Compound  System  Method  Remark  Result
substitutional F on the O site in the TiN(001)/m-HfO2(010)/TiN(001) MIM stack, O-rich by 7.5 per nm²  in monoclinic HfO2, 4.5 Å from the outermost electrode layer at interface 1, site with 3 Hf nearest neighbours, areal density 9.4×10¹³ cm⁻²  HSE06  one site in one model  change in the electrode's Bader electron count caused by the defect 0.38; length of the shortest bond formed by the F atom, with Hf 2.190 Å; charge state of the F atom by Bader charge partitioning -0.82 e
Ti on Hf's site in a stack of monoclinic HfO2(010) between Mo(110) electrodes  2.6 Å from the electrode's outer plane at interface 1, at a site bonded to 1 Mo + 5 O, 9.4×10¹³ per cm²  PBEsol  one site in one model  change in the electrode's Bader electron count caused by the defect -0.16; charge state of the Ti atom by Bader charge partitioning 1.90 e